Calculations on YCu3O6 (space group I41/a) with r²SCAN yield an energy of formation of -1.4 eV/atom. Calculations on Al3C2 (space group P-3m1) with r²SCAN yield an energy of formation of -0.2 eV/atom. With r²SCAN, we obtain for Fe2PdSn (space group P21/m) an energy of formation of -0.1 eV/atom. With r²SCAN, we obtain for Ca3IrO5 (space group Pnma) an energy of formation of -2.4 eV/atom. Calculations on V2O3 (space group Ibca) with r²SCAN+U yield an energy of formation of -2.5 eV/atom. Measurements on V2O3 (R-3c) find a formation enthalpy of -290 kcal/mol (298 K). Calculations on LaBiZnO4 (space group P-1) with r²SCAN+rVV10 yield an energy of formation of -2.1 eV/atom. With r²SCAN+U, we obtain for Li2Ni2Mo3O12 (space group C2/c) an energy of formation of -1.9 eV/atom. Calculations on U2Os3Ir (space group P63/mmc) with r²SCAN yield an energy of formation of -0.3 eV/atom. With r²SCAN+rVV10, we obtain for SeO2 (space group Ama2) an energy of formation of -0.7 eV/atom. As measured, SeO2 (P42/mbc) has a formation enthalpy of -225.4 kJ/mol (298 K). With r²SCAN, we obtain for TiGa3Si2 (space group P4/mbm) an energy of formation of 0.0 eV/atom.